Simulation summary

We ran r2SCAN+U on Cu₃CdO₄ (space group Pm3̄n, No. 223) and found that its calculated density is 7.13 g/cm3 and its ΔE vs. competing phases is 58 meV/atom.
We ran DFT-HSE06 on CsBeVS₃ (space group Cmcm, No. 63) and found that its calculated band-gap energy is 2.07 eV.
We ran DFT-r2SCAN on the (001) face of Fe₂TaAl (space group Cm, No. 8) and found that its surface energy σ is 2.28 J/m².
When the (010) face of Cd₅InSb₂As₃ (space group Cc, No. 9) is calculated with r2SCAN+rVV10, the valence band maximum below the vacuum level is 5.09 eV.
We ran DFT-r2SCAN on Zr₄Mn (space group I4/m, No. 87) and found that its net magnetic moment μ is 0.00 μ_B/atom.
We ran r2SCAN+rVV10 on BiGa₃O₆ (space group P3̄, No. 147) (no spin) and found that its calculated band-gap energy is 3.47 eV.
We ran r2SCAN+rVV10 on the (0001) face of FrHgSb (space group P6₃/mmc, No. 194) and found that its E_vac − EF is 1.49 eV.
We ran DFT-HSE06 on ordered Cd₀.₂Zn₀.₈Te (space group I4̄m2, No. 119) and found that its calculated min. direct gap is 2.01 eV.
We ran DFT-r2SCAN on Sr₄SnO₅ (space group P2₁/c, No. 14) and found that its calculated density is 5.29 g/cm3, its ΔE vs. competing phases is 77 meV/atom, its E_coh per atom is 5.10 eV/atom and its electronic density of states at the Fermi level N(EF) is 0.04 per eV per atom.
When NiFeN (space group P4/mmm, No. 123) is calculated with DFT-r2SCAN, the E_form is -0.03 eV/atom.
We ran DFT-HSE06 on Cs₄CuAu₃Ge₄S₁₆ (space group Cmmm, No. 65) and found that its calculated band-gap energy is 1.92 eV.
We ran DFT-r2SCAN on CaZnHf₂N₄ (space group Cmcm, No. 63) and found that its E_form is -1.44 eV/atom.